Simulation summary

Formula	Space group	System	Theory	Remark	Result
NiSi	Pnma	free-standing 0.77 nm thick (100) film, 12 atomic layers, both faces Si-terminated and cut 0.87 Å above the next Ni layer, with 5.4 O atoms/nm² adsorbed in an ordered layer on the top face	DFT (r2SCAN)	-	optimized spacing between layers 1 and 2, counted from the top surface 0.945 Å; optimized spacing between layers 2 and 3, counted from the top surface 0.109 Å; optimized spacing between layers 3 and 4, counted from the top surface 0.857 Å
substrate-free HfO2 film with a thickness of 5 cation layers, cut parallel to the (111) plane of the polar Pca21 crystal	-	polarization along c, H2O adsorbed on both sides, 5 per side per 45 Å² surface cell	r2SCAN+rVV10	not checked against measurements	interlayer spacing between cation layers 1 and 2 (numbered from the positively polarized surface) 2.968 Å; interlayer spacing between cation layers 2 and 3 (numbered from the positively polarized surface) 2.963 Å; interlayer spacing between cation layers 3 and 4 (numbered from the positively polarized surface) 2.959 Å; interlayer spacing between cation layers 4 and 5 (numbered from the positively polarized surface) 2.953 Å
W native oxide, modeled as a-WO3 with 4.1 OH/nm²	-	reaction O-H* + Ru(cymene)(chd) → O-Ru(chd)(cymene·H)* (Ru(cymene)(chd) = (1,3-cyclohexadiene)(p-cymene)ruthenium), 1.46 nm² surface unit cell	optB88-vdW//r2SCAN+rVV10	r2SCAN+rVV10 missed its lab check on barriers; a lower path may exist; an electron probably moves on adsorption; one patch of a glass that a learned potential made; the adsorbed molecule is an ion	activation barrier from the adsorbed state 1.87 eV
gas-phase dissociative ionization e⁻ + AlEtCl → AlEt⁺ + Cl + 2 e⁻	-	-	ωB97M-V//ωB97X-D3(BJ)	not checked against measurements	thermochemical reaction threshold ΔE(0 K) 11.00 eV
MoP	P-6m2	free-standing 1.68 nm thick (10-10) film, 12 atomic layers, unlike faces with the top one P-terminated, 300 K, current along [1-210]	RPBE on rescaled r2SCAN geometries	not checked against measurements	ballistic Landauer conductance per unit width at μ − EF = -0.2 eV 11.8 G₀/nm; ballistic Landauer conductance per unit width at μ − EF = -0.1 eV 12.1 G₀/nm; ballistic Landauer conductance per unit width at μ − EF = +0.1 eV 11.7 G₀/nm; ballistic Landauer conductance per unit width at μ − EF = +0.2 eV 11.4 G₀/nm
4H-SiC	P63mc	vanadium (V, which isn't a vacancy) on Si's site, on the quasi-cubic site of Si, net spin 0 μB at charge +1 and 1 μB at charge 0	DD-r2SCAN	such barriers missed their lab check, and real ones can be far lower	classical hole-capture energy barrier from the crossing of the configuration-coordinate curves, initial charge 0 0.54 eV; Marcus barrier for hole capture in charge state 0 0.49 eV
gas-phase dissociation InH2(NMe3) → InH2 + NMe3	-	-	r2SCAN-D4//ωB97X-D3(BJ)	not checked against measurements	0 K bond dissociation energy 0.80 eV
HMe-amd adsorbed on Ir(111)	-	HMe-amd: N,N'-dimethylacetamidine	rev-vdW-DF2	-	ZPE change on adsorption 0.07 eV; Bader charge on the adsorbate (net) -0.18 e; adsorption-induced work function shift Δφ for a surface area of 1.03 nm² per adsorbate -1.58 eV; ω_max of the adsorbate (harmonic) 3297 cm⁻¹
Hf0.5Zr0.5O2:Be (Pca2₁, 6.25% cation-site substitution, 3.12% of O sites vacant for charge balance)	-	relaxed lattice parameters and positions (zero stress), one Hf15Zr15Be2O62 SQS, no configurational averaging	r2SCAN+rVV10	-	mass density 7.827 g cm⁻³; effective phonon frequency of the polar modes 298 cm⁻¹
the reaction Rh(CH2CHCH2)3* → Rh(CH2CHCH2)2* + CH2CHCH2* on Al/Rh-terminated RhAl(110)	-	-	harmonic transition-state theory on r2SCAN+rVV10//rev-vdW-DF2	the same calculation in rev-vdW-DF2 missed its lab check on barriers; only an estimate, as no saddle converged	decadic logarithm of the forward rate coefficient in s⁻¹ at 200 °C 4.7; decadic logarithm of the forward rate coefficient in s⁻¹ at 300 °C 6.2; decadic logarithm of the forward rate coefficient in s⁻¹ at 400 °C 7.2; base-10 logarithm of the per-site reverse rate constant in s⁻¹ at 300 °C and unit coverages -16.7; log10 of the probability of reaction per surface impingement from the gas at 300 °C -2.4
the gas-phase reaction Sr(acnac)2 → Sr(acnac) + acnac	-	acnac: 4-methylamino-3-penten-2-onato	PBE0-D3(BJ)	not checked against measurements	bond-breaking enthalpy at 298 K 423.3 kJ/mol; reaction entropy change at 298 K, 1 bar 197 J/(mol K)
ZrHfO4	Pc	Si atom occupying a Hf lattice site paired with a C atom occupying an O lattice site, ordered phase of the alloy, minimum-energy defect configuration at each q	hybrid DFT (HSE06)	the supercell may bias an open shell's anisotropy; not checked against measurements	lowest eigenvalue of the elastic dipole tensor in charge state +1, with the Fermi level at the VBM (positive for lattice expansion) -0.5 eV; intermediate principal double-force moment of the defect (elastic dipole, positive = expansive), charge +1, Fermi level at the top of the valence band 3.2 eV; maximum eigenvalue of the elastic dipole tensor Pij for q = +1 and EF = E_VBM (positive = expansive) 13.2 eV
neutral Ne atom interacting with a neutral Y atom in vacuum	-	energies in the center-of-mass system, collision at zero impact parameter, lowest state found	scalar-relativistic CCSD(T)	not checked against measurements	minimum internuclear distance at a collision energy of 1 eV 2.092 Å; minimum internuclear distance at a collision energy of 3 eV 1.776 Å; minimum internuclear distance at a collision energy of 10 eV 1.484 Å; minimum internuclear distance at a collision energy of 30 eV 1.211 Å; minimum internuclear distance at a collision energy of 300 eV 0.683 Å; minimum internuclear distance at a collision energy of 1000 eV 0.4648 Å
Al-terminated RuAl(100) slab with adsorbed cyclo[CH(CH2CH3)CH2CH2CH2CH2]	-	-	detailed balance with unit sticking on r2SCAN+rVV10//rev-vdW-DF2	the same calculation in rev-vdW-DF2 missed its lab check on binding energies	log10 of the rate constant for desorption in s⁻¹ at 200 °C 11.0; log10 of the rate constant for desorption in s⁻¹ at 300 °C 11.9; log10 of the rate constant for desorption in s⁻¹ at 400 °C 12.5
cleavage of the Si–O bond of the borosilicate glass model cluster Si(OH)3-OB(OH)3⁻ by aqueous H3PO4	-	explicit solvation by 3 further H2O, 1 mol dm⁻³ etchant, by an associative mechanism	ωB97M-V/SMD//B3LYP-D4	this method missed its lab check; the change with temperature is unreliable	effective activation Gibbs energy at 80 °C (maximum rise above the lowest preceding minimum, reactants included) 61.4 kJ/mol; log10 of the per-bond transition state theory rate in s⁻¹ at 80 °C in 1 M etchant 3.8; effective activation Gibbs energy at 160 °C (maximum rise above the lowest preceding minimum, reactants included) 81.2 kJ/mol; log10 of the per-bond transition state theory rate in s⁻¹ at 160 °C in 1 M etchant 3.2
(10-10) face of AlN whose topmost Al atoms each carry one NH2 and whose topmost N atoms each carry one H	-	band of the wag of NH2 bonded to Al (mixed with the torsion of NH2 bonded to Al; 5 modes per cell) at the reacting site before the step N-H* + MoO2Cl2 → N-MoO2Cl* + HCl, 0.9 nm² supercell	DFT-PBEsol	not checked against measurements; less sure, as it couples to atoms that were held	integrated IR absorption intensity per cell, polarised along the surface normal 3.4 km/mol
Pd2Si	P-62m	V_PdV_Si	DFT (r2SCAN)	this method missed its lab check on diffusion in compounds; may depend on the cell's size; the crystal distorts easily, so it may depend on the cell	effective energy of formation of the defect at 300 °C, stoichiometric crystal 2.23 eV
InGaZnO4	P2/m	Zn on In's site, Ga and Zn ordered in rows, charge +1, spin 1, on the In site with 6 O at a mean 2.19 Å, about Cs symmetry, nucleus: Ga with 5 O at 1.87 to 2.16 Å, 3.92 Å from the atom with the most spin	hybrid DFT (HSE06)	the isotropic part lacks core polarization	A_iso(⁶⁹Ga) -10.8 MHz; ⁶⁹Ga anisotropic hyperfine parameter b (A∥ = a + 2b) -0.21 MHz
the reaction Al(C2H5)2Cl* → Al(C2H5)Cl* + C2H5* on Al-terminated θ-CuAl2(001)	-	-	harmonic transition-state theory on optB88-vdW//rev-vdW-DF2	the same calculation in rev-vdW-DF2 missed its lab check on barriers	decadic logarithm of the forward rate coefficient in s⁻¹ at 200 °C 7.3; decadic logarithm of the forward rate coefficient in s⁻¹ at 300 °C 8.0; decadic logarithm of the forward rate coefficient in s⁻¹ at 400 °C 8.5; base-10 logarithm of the per-site reverse rate constant in s⁻¹ at 300 °C and unit coverages 6.8; log10 of the probability of reaction per surface impingement from the gas at 300 °C 0.0
(111)-oriented germanium in which every top surface atom carries one H atom	-	etch step (*Ge)3GeH + H2O(g) → (*Ge)2GeH(OH) + *GeH (H2O breaking the Ge-Ge back bond), 1.25 nm² supercell	HSE06-D3(BJ)//r2SCAN+rVV10	its k-points omit Γ, so the gap may be too wide	theoretical HOMO–LUMO gap of the thin slab before the step, including surface states 1.82 eV; vacuum-aligned HOMO level of the starting slab -4.86 eV; E_LUMO (slab, before reaction, vs. vacuum) -3.04 eV; theoretical Eg of the thin slab at the TS, surface states included 1.76 eV; theoretical band gap of the thin slab with adsorbed products, including surface states 1.88 eV
amorphous mixed oxide of indium, gallium and zinc in the atomic proportions 2:2:1	-	Zn atom (bonded to 4 O; 2.32 Å from the defect) at interstitial H (charge +1; as a hydroxyl; nearest metals Zn at 2.3 Å, Zn at 2.5 Å, In at 2.7 Å, Ga at 2.9 Å and Ga at 3.0 Å)	DFT (r2SCAN)	such values missed their lab check; a learned potential made the glass; includes a lasting rearrangement of the glass	zinc-67 quadrupolar coupling C_Q -20.2 MHz; asymmetry parameter of the nuclear quadrupole interaction 0.33
Al	Fm-3m	interstitial N paired with Ti substituting for Al, separated by 1.92 Å, 3 host atoms adjacent to both, 3 Al around N, 108-site supercell	PBEsol on rescaled r2SCAN geometries	not checked against measurements; takes r2SCAN's k-mesh correction, which is too large for this functional; the interaction reaches far, so further shells and periodic images may matter	binding energy (positive for attraction) -0.114 eV
MoS2	P63/mmc	polytype 2H, tensile axis [2-1-10], other σij = 0	r2SCAN+rVV10	the structure may change to another form before the highest stress	σ_true (tension, ε = 20%) 18.3 GPa; σ_true (tension, ε = 22.5%) 18.1 GPa; σ_true (tension, ε = 25%) 17.5 GPa
GaN	-	interstitial H atom, defect charge -1, concentration 1e20 cm⁻³, carrier-phonon scattering not included	r2SCAN + T-matrix and Boltzmann transport	this method missed its lab check on dopants that give free carriers; the defect's scattering is probably a little low	mean phonon-defect scattering rate at 1 THz (force-constant perturbation only) 0.062 ns⁻¹; mean phonon-defect scattering rate at 1.5 THz (force-constant perturbation only) 0.31 ns⁻¹; mean phonon-defect scattering rate at 2 THz (force-constant perturbation only) 1.0 ns⁻¹; mean phonon-defect scattering rate at 3 THz (force-constant perturbation only) 7.3 ns⁻¹; mean phonon-defect scattering rate at 4 THz (force-constant perturbation only) 56 ns⁻¹; mean phonon-defect scattering rate at 6 THz (force-constant perturbation only) 29 ns⁻¹